Computed values

Pb4SSe3 [P4/mmm], neutral S vacancy (V_S), 32-site supercell | r2SCAN | calculated occupied-unoccupied gap: 0.000 eV
CdCl2-type cadmium bromide, neutral Br interstitial (Br_i), 36-site supercell | HSE06 | calculated occupied-unoccupied gap: 1.587 eV | total spin moment per cell: 1 μ_B | largest on-site spin moment: 0.412 μ_B
AlAs3GaIn [P3m1], neutral As-on-In antisite (As_In), 24-site supercell | RPBE+D3 | calculated occupied-unoccupied gap: 0.000 eV
In2AlNP2 [P3m1], neutral Al vacancy, 24-atom cell | HSE06 (remark: doubtful: the step to a band edge, which was taken from another method's bands, may not hold here) | calculated occupied-unoccupied gap: 0.000 eV
InS6Sb3 [Cm], neutral S-on-Sb antisite (S_Sb) (site 2 of 3), 30-site supercell | LDA | calculated occupied-unoccupied gap: 0.000 eV
Pd3Si8Ti5 [Pm], Ni atom occupying a Pd lattice site (Ni_Pd) (site 1 of 3), 1-in-6 replacement | PBE | calculated occupied-unoccupied gap: 0.000 eV
Ge4Si [I-4m2], Mn atom occupying a Si lattice site (Mn_Si), 1-in-6 replacement | r2SCAN | calculated occupied-unoccupied gap: 0.000 eV
W3MoS2Se6 [Pm], neutral W vacancy (site 1 of 3), 24-atom cell | LDA | calculated occupied-unoccupied gap: 0.000 eV
N7Sc4Y3 [R3m], C atom occupying a N lattice site (C_N) (site 4 of 7), 14.3% C-doped | r2SCAN | calculated occupied-unoccupied gap: 0.000 eV
Sr2InAl7 [C222], Ba substituting for Sr, 25% Ba | PBEsol | calculated occupied-unoccupied gap: 0.000 eV
Al2Ga2AsPSb2 [Pm], neutral Sb vacancy (site 2 of 2), 32-atom cell | PBEsol | calculated occupied-unoccupied gap: 0.000 eV
GeSi [Imm2], neutral Ge-on-Si antisite (Ge_Si), 32-site supercell | RPBE | calculated occupied-unoccupied gap: 0.000 eV